r2SCAN, for the best-conducting or the mean polarisation gives monoclinic UFeGe (P21/m) an energy of the lowest plasmon for the best-conducting or the mean polarisation of 16.22 eV.

r2SCAN, for the best-conducting or the mean polarisation gives Zr6CuBi2 (P-62m) (remark: above a zero of ε1 at 0.82 eV that is too damped to count) an energy of the lowest plasmon for the best-conducting or the mean polarisation of 16.45 eV.

r2SCAN, for the best-conducting or the mean polarisation predicts that CaF2-type CoSi2 (remark: above a zero of ε1 at 1.92 eV that is too damped to count) has an energy of the lowest plasmon for the best-conducting or the mean polarisation of 21.20 eV.

r2SCAN, for the best-conducting or the mean polarisation gives ThCu2Sn2 (P4/nmm) (remark: above a zero of ε1 at 1.73 eV that is too damped to count) an energy of the lowest plasmon for the best-conducting or the mean polarisation of 13.79 eV.

r2SCAN, for the best-conducting or the mean polarisation predicts that Hf2CuAl3 (R-3m) (remark: above a zero of ε1 at 1.20 eV that is too damped to count) has an energy of the lowest plasmon for the best-conducting or the mean polarisation of 17.57 eV.

r2SCAN, for the best-conducting or the mean polarisation predicts that Tm2Ir3Ga9 (Cmcm) (remark: above a zero of ε1 at 1.28 eV that is too damped to count) has an energy of the lowest plasmon for the best-conducting or the mean polarisation of 16.35 eV.

r2SCAN, for the best-conducting or the mean polarisation predicts that Co9Ge4B2 (I-42m) (remark: above a zero of ε1 at 0.96 eV that is too damped to count) has an energy of the lowest plasmon for the best-conducting or the mean polarisation of 21.18 eV.

r2SCAN, for the best-conducting or the mean polarisation gives Y3Ir2In3 (P-62m) (remark: above a zero of ε1 at 2.89 eV that is too damped to count) an energy of the lowest plasmon for the best-conducting or the mean polarisation of 13.98 eV.